Simulation summary

Crystal; Space group; Case; Theory; Result
intermetallic Fe5Co3Pd2; P4/mmm; (101) facet, film 8.1 angstroms in thickness; hybrid DFT (HSE06); "density of states within about 0.2 eV of the Fermi energy 0.249 states/eV per atom; spin polarization near EF -13.48 %"
barium palladium silicide BaPdSi3; I4mm; -; hybrid DFT (HSE06); density of states within about 0.2 eV of the Fermi energy 0.330 states/eV per atom
Pd3AsSe; C2/m; (001) facet, film 12.8 angstroms in thickness; hybrid DFT (HSE06); density of states within about 0.2 eV of the Fermi energy 0.466 states/eV per atom
ZrHf2C2N; P-3m1; (10-10) facet, film 5.6 angstroms in thickness; r²SCAN+SOC; density of states within about 0.2 eV of the Fermi energy 0.527 states/eV per atom